When Ti(CH<sub>3</sub>)Cl<sub>3</sub> adsorbed on the N/Ti-terminated TiN(100) surface is calculated with rev-vdW-DF2, the longest Ti-Cl bond length in the adsorbate is 2.42 angstrom.

We ran r2SCAN+rVV10 on CO<sub>2</sub> adsorbed on the clean NiSi(010) surface, indexed in the Pnma setting with b shortest (not dissociated, surface concentration 0.89E14 cm-2) (remark: not checked against measurements; the thin slab distorts; the surface is metastable, as it has a lower form) and found that its E<sub>ad</sub> (negative values indicate attraction to the surface) is -1.32 eV.